DFT results

S2As2O9 in #14, P = 0.5 GPa
functional: rVV10
remark: doubtful
electron effective mass: 1.28 m_0